Computed values

Formula; Case; Theory; IP [eV]
Bi2Te2Se; sheet; HSE06; 5.77